Calculated properties

polar dissociation of an isolated IrOBr molecule to IrO⁺ and Br⁻ by electron impact by CCSD(T)//ωB97X-D3(BJ) (remark: not checked against measurements; some of this molecule's thresholds have a large triples correction; spin-contaminated) -> 0 K thermochemical threshold energy 9.71 eV
second transition state for hydrolysis of the Si–Ge bond in the SiGe cluster model Si(OH)3-GeH3 in water, 3 further explicit waters, in pure water, associative path; at this point: Si-Ge breaks and H transfer by B3LYP-D4/C-PCM -> r(Si–Ge_leaving) 2.986 Å, modulus of the imaginary frequency ωi 133 cm⁻¹
a-InGaZnO4 obtained at a quenching rate of 270 K ps⁻¹, O atom (bonded to 1 In, 1 Ga and 1 Zn; 2.67 Å from the defect) at interstitial H (charge -1; as H on metal; nearest metals Zn at 1.7 Å, In at 1.9 Å, Ga at 2.9 Å, In at 3.1 Å and Ga at 3.5 Å) by r²SCAN (remark: not checked against measurements; a learned potential made the glass; usually not the lowest form at this charge; includes a lasting rearrangement of the glass; without the cell's charged background, about 0.2 eV higher per unit of positive charge; with the core hole its sign may differ) -> initial-state O 1s core-level binding energy shift relative to the O average in the defect-free film 0.26 eV, initial-state O 1s core-level binding energy shift relative to the same atom in the defect-free structure -0.20 eV
the gas-phase dissociation V(NH2)2 → V(NH2) + NH2 by r²SCAN-D4//ωB97X-D3(BJ) (remark: not checked against measurements) -> bond dissociation energy (BDE) at 0 K 3.63 eV
subsurface interstitial O under the Al-terminated γ-TiAl(110) surface, indices of the four-atom cell, the most weakly bound atom of an adsorbed layer of 4.4 O atoms/nm² (3 per cell), with the others left on the surface, most stable site 2.15 to 5 Å deep by rev-vdW-DF2 -> maximum host displacement Δr_max due to all O atoms in the cell 0.23 Å, E_strain of the host lattice (whole cell, due to all O atoms) 0.79 eV
gaseous Si(CH3)3(N(SiH3)2) by ωB97X-D3(BJ) -> electric dipole moment 1.26 D
germanium, Al at an interstitial site, charge +1 by PBEsol (partly with r²SCAN force constants) + T-matrix (remark: not checked against measurements; from a small supercell, whose images affect the defect strongly; the host's gap nearly or wholly closes in this functional) -> phonon-scattering resonance frequency f_res 4.0 THz
lone Mo adatom on the Al-alloyed Ta(110) surface, with Al in 25% of top-layer sites by GGA-PBEsol (remark: the same calculation in r2SCAN+rVV10 missed its lab check on metal adatoms; the added element's arrangement is assumed) -> energy of adsorption from the free atom (negative for stable adsorption) -5.826 eV